Relaxed structures from a DFT study of interstitial C at the 90° Shockley partial in C (Fd-3m)

They can include metastable forms and reference structures, such as a clean host or a free molecule. Learned potentials proposed many of the starting structures, and made any amorphous part.

The defect in the dipole's cell (C577, charge +1, net moment 1 μB), relaxed in r2SCAN:
577
Lattice="12.3639 -12.4029 0.0097 13.8274 12.4029 -0.0127 0 0 10.0687" pbc="T T T"
C 12.924 -10.569 0.018
C 14.336 -10.036 0.018
C 9.911 -8.524 0.007
C 14.276 -8.492 0.011
C 11.362 -7.993 0.009
C 15.7 -7.96 0.006
C 6.919 -6.463 0.004
C 11.338 -6.44 0.007
C 15.687 -6.435 0.003
C 12.797 -5.925 0.007
C 12.817 -4.38 0.007
C 14.282 -3.873 0.005
C 9.896 -3.843 0.004
C 22.836 -2.425 0.018
C 9.958 -2.288 0.008
C 14.349 -2.33 0.006
C 2.362 -1.814 0.018
C 11.475 -1.79 0.008
C 15.817 -1.835 0.005
C 15.971 -0.289 0.026
C 24.094 -0.289 0.019
C 2.197 -0.247 0.036
C 11.626 -0.244 0.019
C 17.497 0.192 0.043
C 22.649 0.188 0.038
C 0.71 0.264 0.023
C 4.98 0.317 0.046
C 13.111 0.26 0.01
C 17.681 1.741 0.034
C 13.25 1.806 0.009
C 4.833 1.893 0.006
C 8.996 1.93 0.015
C 19.253 2.238 0.006
C 14.74 2.314 0.01
C 10.429 2.377 0.005
C 19.263 3.817 0.006
C 10.486 3.902 0
C 14.815 3.859 0.006
C 11.933 4.395 0.001
C 16.3 4.365 0.007
C 20.755 4.35 -0.003
C 11.956 5.926 -0.001
C 16.318 5.921 0.003
C 9.082 6.432 -0.006
C 13.402 6.44 0
C 17.789 6.442 0.001
C 9.081 7.939 -0.009
C 13.386 7.981 -0.001
C 17.768 8.009 -0.003
C 10.507 8.458 0.005
C 14.823 8.505 -0.001
C 14.76 10.052 0.002
C 11.863 10.541 0.003
C 8.774 0.447 0.173
C 7.272 0.458 0.841
C 20.533 0.176 1.046
C 6.945 1.945 1.137
C 17.841 -6.437 1.246
C 7.662 -3.815 1.232
C 20.722 -2.438 1.232
C 7.673 -2.233 1.203
C 9.262 -1.74 1.249
C 20.152 1.727 1.21
C 21.606 2.301 1.248
C 8.325 2.476 1.245
C 5.481 4.46 1.226
C 10.755 -10.583 1.273
C 12.178 -10.048 1.274
C 12.108 -8.503 1.27
C 16.424 -8.468 1.259
C 9.165 -8.005 1.266
C 13.543 -7.981 1.269
C 9.138 -6.44 1.262
C 13.522 -6.441 1.266
C 19.285 -5.952 1.251
C 6.18 -5.941 1.265
C 10.606 -5.92 1.267
C 14.966 -5.929 1.263
C 10.619 -4.363 1.266
C 14.983 -4.401 1.262
C 19.291 -4.45 1.252
C 6.17 -4.348 1.257
C 20.724 -3.956 1.256
C 12.102 -3.859 1.267
C 16.428 -3.912 1.257
C 16.473 -2.391 1.256
C 3.132 -2.321 1.276
C 12.168 -2.314 1.27
C 17.9 -1.953 1.259
C 22.103 -1.889 1.274
C 4.591 -1.761 1.283
C 13.656 -1.809 1.267
C 18.078 -0.457 1.341
C 13.783 -0.264 1.27
C 21.982 -0.316 1.293
C 4.437 -0.198 1.344
C 9.514 -0.19 1.312
C 15.267 0.239 1.268
C 24.763 0.25 1.272
C 2.894 0.293 1.307
C 10.97 0.282 1.285
C 11.099 1.832 1.268
C 15.436 1.784 1.268
C 2.713 1.856 1.27
C 12.563 2.329 1.267
C 16.969 2.279 1.272
C 4.1 2.405 1.259
C 17.03 3.835 1.267
C 12.635 3.871 1.262
C 21.532 3.854 1.252
C 8.346 3.961 1.251
C 18.532 4.331 1.264
C 9.784 4.426 1.255
C 14.101 4.38 1.262
C 9.8 5.937 1.255
C 14.126 5.925 1.259
C 18.535 5.921 1.26
C 11.239 6.438 1.258
C 15.586 6.441 1.259
C 11.228 7.963 1.259
C 15.568 7.994 1.258
C 12.652 8.492 1.258
C 17.022 8.527 1.257
C 12.598 10.034 1.259
C 14.009 10.568 1.26
C 13.866 12.14 1.266
C 19.509 -0.396 1.886
C 7.369 -0.158 2.316
C 6.205 2.472 2.433
C 12.929 -10.566 2.537
C 14.338 -10.033 2.536
C 9.921 -8.514 2.529
C 14.277 -8.493 2.529
C 11.368 -7.988 2.529
C 15.7 -7.968 2.523
C 6.922 -6.463 2.523
C 11.342 -6.438 2.526
C 15.684 -6.444 2.521
C 8.395 -5.922 2.519
C 12.799 -5.925 2.526
C 17.121 -5.942 2.513
C 12.817 -4.381 2.526
C 17.129 -4.435 2.516
C 8.396 -4.339 2.51
C 18.569 -3.975 2.516
C 14.28 -3.877 2.524
C 5.433 -3.819 2.521
C 9.891 -3.836 2.526
C 18.567 -2.494 2.511
C 22.826 -2.393 2.52
C 9.942 -2.278 2.531
C 14.344 -2.337 2.526
C 5.391 -2.22 2.515
C 19.944 -1.986 2.467
C 2.355 -1.816 2.531
C 11.468 -1.786 2.534
C 15.804 -1.846 2.522
C 7.02 -1.699 2.45
C 15.917 -0.297 2.525
C 24.089 -0.278 2.527
C 2.194 -0.245 2.543
C 17.366 0.156 2.522
C 22.608 0.233 2.524
C 0.721 0.266 2.532
C 13.107 0.261 2.539
C 17.666 1.705 2.519
C 13.25 1.806 2.527
C 22.385 1.795 2.52
C 4.808 1.943 2.525
C 8.964 1.879 2.514
C 19.327 2.16 2.515
C 14.74 2.313 2.523
C 23.823 2.341 2.52
C 10.414 2.354 2.522
C 19.287 3.789 2.517
C 10.477 3.891 2.515
C 14.816 3.86 2.52
C 6.202 3.968 2.467
C 11.929 4.388 2.518
C 16.304 4.365 2.518
C 20.771 4.351 2.514
C 7.632 4.457 2.501
C 11.954 5.922 2.515
C 16.322 5.925 2.516
C 7.638 5.959 2.507
C 9.079 6.446 2.51
C 13.4 6.438 2.516
C 17.798 6.447 2.514
C 9.076 7.96 2.508
C 13.385 7.98 2.515
C 17.78 8.025 2.512
C 10.501 8.476 2.511
C 14.822 8.504 2.515
C 14.758 10.051 2.516
C 11.859 10.552 2.514
C 11.616 -0.243 2.55
C 8.821 0.318 2.553
C 5.029 0.446 2.698
C 19.455 -0.232 3.255
C 6.519 0.454 3.375
C 18.062 -0.417 3.733
C 6.848 1.934 3.668
C 5.484 4.456 3.748
C 10.756 -10.583 3.797
C 12.179 -10.049 3.797
C 12.109 -8.503 3.791
C 16.422 -8.463 3.787
C 9.165 -8.005 3.788
C 13.544 -7.981 3.789
C 9.138 -6.441 3.782
C 13.523 -6.441 3.786
C 17.843 -6.437 3.768
C 6.18 -5.942 3.78
C 10.607 -5.921 3.784
C 14.968 -5.928 3.782
C 19.286 -5.947 3.776
C 6.17 -4.352 3.777
C 10.62 -4.365 3.784
C 14.985 -4.398 3.783
C 19.29 -4.444 3.779
C 12.103 -3.86 3.785
C 16.433 -3.907 3.78
C 20.717 -3.938 3.769
C 7.658 -3.816 3.768
C 16.482 -2.381 3.784
C 20.709 -2.407 3.775
C 3.122 -2.33 3.782
C 12.171 -2.316 3.788
C 7.665 -2.23 3.751
C 17.922 -1.942 3.778
C 22.098 -1.882 3.761
C 4.559 -1.762 3.779
C 13.658 -1.809 3.786
C 9.223 -1.741 3.81
C 13.79 -0.263 3.792
C 21.981 -0.314 3.753
C 4.288 -0.191 3.843
C 15.268 0.239 3.786
C 2.842 0.287 3.812
C 10.92 0.288 3.82
C 24.767 0.25 3.782
C 20.143 1.747 3.84
C 11.09 1.832 3.787
C 15.436 1.785 3.778
C 2.708 1.86 3.79
C 12.56 2.327 3.782
C 16.968 2.279 3.77
C 21.61 2.302 3.791
C 4.1 2.42 3.787
C 8.29 2.396 3.755
C 17.03 3.835 3.77
C 8.328 3.925 3.76
C 12.634 3.871 3.777
C 21.531 3.856 3.779
C 18.531 4.331 3.77
C 9.774 4.409 3.768
C 14.101 4.379 3.776
C 9.793 5.93 3.766
C 14.125 5.924 3.774
C 18.535 5.921 3.768
C 11.236 6.434 3.768
C 15.585 6.44 3.773
C 11.226 7.961 3.766
C 15.566 7.992 3.772
C 12.652 8.491 3.77
C 17.017 8.523 3.771
C 12.598 10.035 3.771
C 14.011 10.568 3.775
C 13.874 12.14 3.779
C 9.367 -0.194 3.858
C 20.542 0.184 4.043
C 6.428 -0.177 4.83
C 14.277 -8.492 5.049
C 15.701 -7.96 5.043
C 6.919 -6.463 5.042
C 11.338 -6.44 5.046
C 15.688 -6.433 5.04
C 8.393 -5.928 5.037
C 12.798 -5.925 5.045
C 17.129 -5.927 5.032
C 12.817 -4.38 5.044
C 17.147 -4.408 5.037
C 8.399 -4.349 5.027
C 14.284 -3.872 5.043
C 18.595 -3.925 5.042
C 5.401 -3.849 5.035
C 9.896 -3.843 5.041
C 22.832 -2.423 5.023
C 5.343 -2.292 5.028
C 9.958 -2.288 5.044
C 14.351 -2.33 5.045
C 11.475 -1.79 5.045
C 15.82 -1.832 5.042
C 6.796 -1.724 4.962
C 15.964 -0.285 5.031
C 24.095 -0.289 5.032
C 17.478 0.2 5.022
C 22.65 0.189 5.01
C 13.111 0.26 5.046
C 17.672 1.746 5.015
C 13.25 1.806 5.041
C 4.833 1.893 5.041
C 8.996 1.93 5.049
C 19.248 2.243 5.042
C 14.739 2.315 5.037
C 23.811 2.33 5.049
C 10.429 2.377 5.038
C 6.207 2.451 4.965
C 19.261 3.82 5.031
C 10.485 3.902 5.031
C 14.814 3.859 5.034
C 6.197 3.957 4.997
C 7.631 4.446 5.016
C 11.933 4.395 5.033
C 16.3 4.365 5.03
C 20.755 4.351 5.034
C 7.638 5.95 5.019
C 11.956 5.926 5.03
C 16.318 5.921 5.03
C 9.08 6.437 5.019
C 13.401 6.44 5.031
C 17.789 6.442 5.028
C 9.078 7.948 5.02
C 13.385 7.981 5.031
C 17.768 8.009 5.027
C 10.505 8.461 5.016
C 14.823 8.505 5.032
C 14.759 10.052 5.036
C 11.861 10.542 5.024
C 12.924 -10.568 5.06
C 14.336 -10.036 5.057
C 9.911 -8.523 5.051
C 11.362 -7.992 5.05
C 18.635 -2.397 5.052
C 20.083 -1.934 5.09
C 2.362 -1.814 5.053
C 2.197 -0.247 5.076
C 11.626 -0.244 5.056
C 0.71 0.265 5.065
C 4.981 0.318 5.082
C 22.374 1.762 5.051
C 8.774 0.447 5.207
C 20.437 -0.453 5.387
C 7.273 0.458 5.876
C 21.9 -0.464 6.143
C 7.673 -2.233 6.238
C 6.946 1.945 6.171
C 10.738 -10.595 6.318
C 12.17 -10.055 6.316
C 12.103 -8.508 6.309
C 16.425 -8.468 6.294
C 9.142 -8.032 6.306
C 13.542 -7.982 6.306
C 9.125 -6.453 6.3
C 13.524 -6.439 6.303
C 17.842 -6.436 6.283
C 19.284 -5.954 6.29
C 6.176 -5.939 6.299
C 10.6 -5.928 6.303
C 14.971 -5.922 6.3
C 19.294 -4.452 6.295
C 10.616 -4.367 6.302
C 14.993 -4.387 6.3
C 6.169 -4.348 6.291
C 20.733 -3.989 6.302
C 12.101 -3.86 6.304
C 16.447 -3.886 6.297
C 7.661 -3.815 6.267
C 20.745 -2.512 6.31
C 3.131 -2.322 6.31
C 12.169 -2.314 6.306
C 16.508 -2.348 6.299
C 22.131 -1.959 6.281
C 17.961 -1.864 6.3
C 4.59 -1.762 6.318
C 13.661 -1.806 6.304
C 9.262 -1.74 6.285
C 13.794 -0.261 6.304
C 18.098 -0.313 6.292
C 9.514 -0.19 6.347
C 15.287 0.247 6.298
C 24.719 0.24 6.31
C 2.893 0.292 6.344
C 10.972 0.283 6.32
C 19.89 1.714 6.323
C 11.101 1.832 6.302
C 15.437 1.791 6.292
C 2.713 1.856 6.306
C 21.519 2.211 6.303
C 12.565 2.33 6.301
C 16.953 2.293 6.288
C 4.101 2.404 6.294
C 8.326 2.475 6.279
C 17.02 3.845 6.288
C 21.487 3.813 6.294
C 12.636 3.872 6.294
C 8.346 3.96 6.285
C 9.785 4.424 6.285
C 14.102 4.38 6.294
C 18.516 4.355 6.289
C 5.481 4.46 6.261
C 9.802 5.933 6.283
C 14.126 5.924 6.292
C 18.528 5.93 6.287
C 11.239 6.437 6.286
C 15.586 6.44 6.291
C 11.229 7.961 6.284
C 15.567 7.993 6.291
C 12.651 8.49 6.288
C 17.021 8.526 6.29
C 12.594 10.031 6.288
C 14.003 10.565 6.294
C 13.847 12.134 6.306
C 4.437 -0.199 6.38
C 19.571 0.167 6.358
C 7.37 -0.158 7.35
C 17.127 -5.931 7.547
C 8.393 -4.341 7.545
C 5.391 -2.22 7.549
C 7.019 -1.698 7.485
C 8.965 1.879 7.548
C 6.205 2.47 7.467
C 10.478 3.891 7.549
C 6.202 3.966 7.501
C 20.74 4.341 7.55
C 7.632 4.452 7.535
C 11.954 5.923 7.549
C 7.639 5.95 7.541
C 9.086 6.425 7.543
C 13.4 6.437 7.55
C 17.794 6.451 7.549
C 9.088 7.92 7.543
C 13.383 7.979 7.549
C 17.778 8.026 7.547
C 10.508 8.454 7.546
C 14.82 8.502 7.55
C 11.855 10.537 7.549
C 12.924 -10.57 7.571
C 14.336 -10.035 7.571
C 9.892 -8.543 7.563
C 14.277 -8.493 7.563
C 11.353 -8.003 7.564
C 15.701 -7.965 7.557
C 6.914 -6.467 7.558
C 11.334 -6.447 7.561
C 15.689 -6.437 7.555
C 8.387 -5.928 7.553
C 12.796 -5.927 7.56
C 12.818 -4.38 7.56
C 17.145 -4.412 7.551
C 14.286 -3.869 7.558
C 18.584 -3.936 7.551
C 5.432 -3.819 7.556
C 9.889 -3.838 7.56
C 18.623 -2.423 7.554
C 22.842 -2.425 7.557
C 9.941 -2.278 7.565
C 14.356 -2.326 7.56
C 20.054 -1.961 7.553
C 2.352 -1.818 7.565
C 11.469 -1.786 7.568
C 15.827 -1.821 7.557
C 19.999 -0.477 7.563
C 15.959 -0.273 7.561
C 24.011 -0.312 7.561
C 2.188 -0.247 7.578
C 11.62 -0.243 7.585
C 17.434 0.225 7.561
C 22.4 0.16 7.56
C 0.707 0.262 7.567
C 8.821 0.318 7.587
C 13.117 0.262 7.574
C 22.29 1.72 7.556
C 13.255 1.807 7.562
C 17.636 1.77 7.558
C 4.808 1.942 7.559
C 14.744 2.315 7.559
C 19.184 2.279 7.557
C 23.778 2.3 7.555
C 10.415 2.354 7.556
C 19.239 3.834 7.553
C 14.816 3.861 7.555
C 11.93 4.389 7.552
C 16.3 4.367 7.554
C 16.32 5.926 7.551
C 14.754 10.048 7.551
C 5.029 0.445 7.732
C 6.52 0.454 8.409
C 6.849 1.933 8.702
C 10.739 -10.595 8.821
C 12.17 -10.056 8.823
C 12.104 -8.508 8.821
C 16.423 -8.464 8.82
C 9.142 -8.032 8.817
C 13.542 -7.983 8.82
C 9.125 -6.454 8.813
C 13.523 -6.44 8.818
C 17.843 -6.439 8.8
C 19.283 -5.953 8.806
C 6.176 -5.94 8.815
C 10.6 -5.929 8.816
C 14.971 -5.924 8.814
C 19.293 -4.453 8.806
C 6.168 -4.351 8.811
C 10.617 -4.368 8.816
C 14.992 -4.388 8.814
C 20.733 -3.99 8.801
C 12.102 -3.862 8.817
C 16.446 -3.887 8.81
C 7.656 -3.815 8.802
C 20.744 -2.513 8.792
C 3.121 -2.331 8.816
C 12.172 -2.315 8.82
C 16.507 -2.35 8.813
C 7.665 -2.23 8.785
C 22.13 -1.958 8.831
C 17.96 -1.867 8.811
C 4.558 -1.763 8.813
C 13.663 -1.807 8.818
C 9.223 -1.741 8.843
C 13.802 -0.261 8.827
C 18.1 -0.315 8.83
C 15.294 0.246 8.828
C 19.573 0.163 8.77
C 24.723 0.24 8.813
C 2.842 0.286 8.844
C 19.892 1.711 8.793
C 11.091 1.832 8.822
C 15.44 1.79 8.826
C 2.708 1.859 8.822
C 21.519 2.21 8.807
C 12.562 2.328 8.817
C 16.956 2.29 8.829
C 4.1 2.419 8.82
C 8.29 2.394 8.79
C 17.022 3.844 8.821
C 21.487 3.813 8.808
C 8.329 3.923 8.795
C 12.635 3.871 8.813
C 9.776 4.406 8.805
C 14.102 4.379 8.813
C 18.517 4.354 8.816
C 5.483 4.455 8.78
C 9.797 5.923 8.805
C 14.125 5.924 8.81
C 18.528 5.929 8.811
C 11.237 6.431 8.808
C 15.585 6.439 8.81
C 11.228 7.958 8.808
C 15.565 7.991 8.808
C 12.652 8.489 8.809
C 17.016 8.522 8.806
C 12.596 10.031 8.81
C 14.007 10.565 8.81
C 13.856 12.134 8.807
C 4.287 -0.192 8.876
C 9.368 -0.194 8.892
C 10.922 0.289 8.854
C 21.898 -0.464 8.978
C 20.427 -0.459 9.754
C 6.428 -0.177 9.864
C 20.082 -1.945 10.012
C 6.796 -1.724 9.996
C 6.207 2.451 9.999
C 6.197 3.957 10.03
C 7.631 4.444 10.05
C 8.393 -5.928 10.068
C 17.128 -5.929 10.061
C 17.145 -4.411 10.064
C 8.399 -4.349 10.059
C 18.593 -3.929 10.06
C 5.401 -3.849 10.07
C 18.631 -2.404 10.056
C 5.343 -2.292 10.062
C 22.373 1.761 10.06
C 23.81 2.329 10.06
C 7.638 5.947 10.053
